We ran r2SCAN on complex of one oxygen vacancy and 2 hydrogen atoms near the a-Al$_2$O$_3$/a-InGa$_3$Zn$_2$O$_8$ interface (a-InGa$_3$Zn$_2$O$_8$ side of interface 1, d = 0.3 Å) (remark: one site in one model; includes a wider rearrangement of the stack; a lower structure may be missing; the passivant doesn't stay bonded at the defect; a nearby site is lower; a lower state of another sort isn't counted; an unsure charge correction; its depth differs with its charge; not checked against measurements) and found that its binding energy (positive if bound) relative to 2 separate atoms of interstitial H 5.5 Å into the amorphous InGa$_3$Zn$_2$O$_8$, Fermi level at the VBM of amorphous InGa$_3$Zn$_2$O$_8$ is -1.91 eV and its H binding energy, positive when bound, referenced to 2 separate H_i 5.5 Å into a-InGa$_3$Zn$_2$O$_8$, E$_F$ at mid-gap of a-InGa$_3$Zn$_2$O$_8$ is -1.91 eV.